Crystal; System; Theory; Remark; Result
bixbyite diindium trioxide; F_i-Mg_In associate, charge -1, spin 1/2, on the In site with 6 O at a mean 2.18 Å, about C1 symmetry, nucleus: In with 6 O at 2.15 to 2.28 Å and 1 F at 2.16 Å, 2.18 Å from the atom with the most spin; r²SCAN on HSE06 geometries; a lower, rearranged state exists; "quadrupole coupling eQVzz/h of ¹¹⁵In -100 MHz; net spin on the atom (in its Voronoi cell) -0.005 electrons"
interstitial H near the interface of amorphous Y2O3 on amorphous SiO2; 5.6 Å into the amorphous Y2O3 from interface 2, bonded to 1 O + 1 Y at charge +1, bonded to 4 Y at charge -2, Fermi level at the VBM of amorphous Y2O3, against H2 molecules; HSE06; "one site in one model; not checked against measurements"; formation energy (charge +1) -2.77 eV